intermetallic TaNi6Al in No. 194 / DFT (r2SCAN) / cell volume per atom 11.4 Å³/atom
anti-Ruddlesden–Popper Ba4As2O in I4/mmm / r2SCAN+rVV10 shifted to the HSE06 gap / long-wavelength refractive index 2.75 / ε∞ 7.57 / real refractive index (589 nm) 3.18 / double refraction at long wavelengths 0.087 / optical anisotropy Δn (589 nm) 0.140 / direct optical absorption onset E_onset at 1 μm⁻¹ 1.26 eV
Am(BH4)2 in No. 43 / DFT (r2SCAN) / magnetic moment at the Am site 6.14 μB
ordered In0.25Ga0.75 in No. 225 / DFT (r2SCAN) / real part of the relative permittivity at 633 nm -56 / optical dielectric constant (imaginary part, 633 nm) 14
titanium tin antimonide (Ti6SnSb) in No. 38 / DFT (r2SCAN) / antimony 5s occupation number per atom 1.5 / DOS-weighted average of E − EF over occupied Sb 5s states -10.74 eV / antimony 5p occupation number per atom 3.8 / DOS-weighted average of E − EF over occupied Sb 5p states -4.17 eV
intermetallic Co2Ni2Ga in No. 166 / DFT (r2SCAN) (remark: metallic, and in good metals electrons carry most of the heat) / Pugh's ratio B/G 2.82 / vl 5.55 km/s / shear sound velocity 2.73 km/s / average sound velocity 3.06 km/s / ΘD 406 K / κph,min 1.2 W/m-K
lead indium plutonium oxide (PbIn2PuO8) in No. 65 / DFT (r2SCAN) / magnetization M 0.00 μB per atom
potassium praseodymium holmium oxide (K3Pr2HoO6) in No. 12 / DFT (r2SCAN) / enthalpy of formation -2.87 eV per atom
rubidium lead cobalt bromide (RbPbCo2Br8) in No. 148 / r2SCAN+U+rVV10 / magnetization M 0.00 μB per atom
Na3Mn2Se4 in C2/c / r2SCAN+rVV10 / principal component of the electric field gradient at the manganese site 3.66 ×10²¹ V/m² / EFG asymmetry parameter η at the Mn site 0.29 / Mn NQCC (absolute value) 29.2 MHz / highest-frequency Mn NQR line 8.61 MHz
BaPt2Ga in R-3m / DFT (r2SCAN) / ε″ (interband, 3 eV) 8.2 / ε″ (interband, 5 eV) 5.3
K3ReClF6 in No. 127 / DFT (r2SCAN) / D_calc 3.75 g/cm³
C18H14Te in C2/c / r2SCAN+rVV10 / tellurium 5p occupation number per atom 3.6 / mean energy of the filled tellurium 5p states measured from the valence band edge -3.26 eV
PdPtGa4 in P4/mmm / DFT (r2SCAN) / enthalpy of formation -0.53 eV per atom
cesium protactinium fluoride (Cs3PaF8) in No. 15 / DFT (r2SCAN) / average Bader charge of Cs 0.94 e / average Bader charge of Pa 3.30 e / average Bader charge of F -0.76 e
intermetallic BaGaAl3 in No. 107 / DFT (r2SCAN) / mean Bader basin volume V_Bader of Ba 26.3 Å^3 / mean Bader basin volume V_Bader of Ga 29.4 Å^3 / mean Bader basin volume V_Bader of Al 19.7 Å^3
LiAg2SbSe4 in No. 82 / r2SCAN+rVV10 shifted to the HSE06 gap / computed excess of the optical onset over the energy gap 0.09 eV / direct optical absorption onset E_onset at 10 μm⁻¹ 1.85 eV / direct-transition absorption coefficient α(589 nm) 37 per μm / photovoltaic efficiency limit of a 0.5 μm film from direct optical transitions 30.8 %
barium platinum gallium antimonide (Ba2Pt4GaSb3) in No. 115 / DFT (r2SCAN) / ε″ (interband, 0.5 eV) 46 / ε″ (interband, 0.75 eV) 38 / ε″ (interband, 1 eV) 26 / ε″ (interband, 1.25 eV) 18 / ε″ (interband, 1.5 eV) 17 / ε″ (interband, 2 eV) 13
actinium iron chloride (AcFe2Cl8) in No. 2 / r2SCAN+U+rVV10 shifted to the HSE06 gap / computed excess of the optical onset over the energy gap 1.02 eV / direct optical absorption onset E_onset at 10 μm⁻¹ 3.66 eV / direct-transition absorption coefficient α(589 nm) 0.00 per μm / photovoltaic efficiency limit of a 0.5 μm film from direct optical transitions 6.9 %
C6H4Cl2CuN2 in No. 14 / r2SCAN+rVV10 / C44 3.1 GPa / C55 5.1 GPa / C66 6.2 GPa / C15 0.9 GPa / C25 0.0 GPa / C35 3.4 GPa
Na3Pu2TiS6 in C2/m / hybrid DFT (HSE06) / computed minimum direct energy gap 1.64 eV
nickel gallium chloride (NiGa2Cl8) in No. 15 / r2SCAN+U+rVV10 / principal component of the electric field gradient at the nickel site -1.11 ×10²¹ V/m² / EFG asymmetry parameter η at the Ni site 0.02 / Ni NQCC (absolute value) 4.36 MHz / highest-frequency Ni NQR line 2.18 MHz / principal component of the electric field gradient at the gallium site -4.98 ×10²¹ V/m² / EFG asymmetry parameter η at the Ga site 0.67
rubidium indium neptunium sulfide (Rb4InNp3S8) in No. 166 / r2SCAN+rVV10 / cell volume per atom 27.9 Å³/atom
titanium niobium carbide (TiNb2C3) in No. 12 / DFT (r2SCAN) / average Bader charge of Ti 1.78 e / average Bader charge of Nb 1.86 e / average Bader charge of C -1.84 e
AgMg2InTe4 in I-42m / r2SCAN+rVV10 / CBM effective mass 0.18 m_e
Ti2VNi in P4/mmm / DFT (r2SCAN) / bulk elastic modulus 141 GPa
Cs4CmO4 in No. 12 / r2SCAN+rVV10 shifted to the HSE06 gap / long-wavelength refractive index 2.01 / ε∞ 4.05 / real refractive index (589 nm) 2.06 / double refraction at long wavelengths 0.300 / optical anisotropy Δn (589 nm) 0.382 / direct optical absorption onset E_onset at 1 μm⁻¹ 1.98 eV
intermetallic Ta2MoCo in No. 123 / DFT (r2SCAN) / magnetic moment at the Mo site -0.10 μB / magnetic moment at the Co site 1.53 μB
intermetallic YSc2Pd3 in No. 123 / DFT (r2SCAN) / shear modulus G 37.0 GPa / tensile modulus 100 GPa / negative ratio of transverse to axial strain 0.35 / D_calc 7.25 g/cm³ / incompressibility K 112 GPa / universal anisotropy factor AU 0.02
Cs2TaCl4F2 in C2/m / r2SCAN+rVV10 / magnetization M 0.00 μB per atom
cesium sodium cadmium oxide (CsNaCd3O4) in No. 8 / hybrid DFT (HSE06) / computed bandgap energy 1.97 eV
strontium platinum oxide (Sr2Pt3O8) in No. 12 / DFT (r2SCAN) / distance between the nearest platinum and oxygen atoms 2.00 Å / distance between the nearest strontium and oxygen atoms 2.39 Å